First-principles data

crystal  symmetry  functional  static dielectric constant  experiment
HgCd₂Te₃  Cmc2₁  r2SCAN and r2SCAN+rVV10  13  -
CdV₂O₆ (cadmium metavanadate)  C2/m  r²SCAN  12  -
SnH5C2PO3  Cc  r2SCAN and r2SCAN+rVV10  6  -
CoFeF₆  P1̄  r2SCAN+U and HSE06  9  -
MgSb₂F₁₂ (magnesium hexafluoroantimonate)  C2  r2SCAN and r2SCAN+rVV10  4  -
Ti(SO4)2  R3  r²SCAN  15  -
SrAlGeH  P3m1  r²SCAN  18  -
SnP₂Se₃S₃  R3  r2SCAN and r2SCAN+rVV10  11  -
clausthalite (lead selenide)  -  r2SCAN and r2SCAN+rVV10  195  static permittivity 210 (rock salt, 300 K)
ordered Sr₀.₅Ca₁.₅Sn  Pmc2₁  r²SCAN  24  -
Y2O2(SeO4)  I41/acd  r²SCAN  12  -
Y2MoO6  C2/c  r²SCAN  18  -
Ba2YFe3O8  P4/mmm  r2SCAN+U and HSE06  23  -
Ba2In2O5  P4/mmm  r²SCAN  33  -
arsenopyrite-type RuAsS  -  r²SCAN  25  -
Rb2P3  Fmmm  r2SCAN and r2SCAN+rVV10  7  -
Ba₆Y₂Co₄O₁₅  P2/c  r2SCAN+U and PBEsol+U  22  -
Th₃N₄ (thorium(IV) nitride)  R3̄m  r²SCAN  51  -
HoAgSe₂  P2₁2₁2₁  r²SCAN  17  -
Sc₂Se₃ (scandium(III) selenide)  P3̄1c  r²SCAN  20  -
Ca₂In₂O₅  Ima2  r²SCAN  13  -
BaSr₂CoO₅  I4/mcm  r2SCAN+U and HSE06  18  -
ZnInCrS₄  Imma  r2SCAN and PBEsol+U  13  -
Na₃Eu(CO₃)₃  Ama2  r2SCAN and HSE06  7  -